Simulation summary

According to r2SCAN+rVV10, the band of the bend of OH bonded to Si (mixed with the Si-O stretch of OH bonded to Si; the lower in wavenumber of 2 such; one mode per cell) at the reacting site after the step O-HfCl3* + H2O2 → O-HfCl2(OOH)* + HCl (earlier: HfCl4 binds at O-H and loses Cl as HCl) on (101) surface of α-cristobalite SiO2 with 4.9 Q³ silanols/nm² (1.6 nm² cell) (remark: the product may have lower forms) has a share of the named motion in the band of 68 %.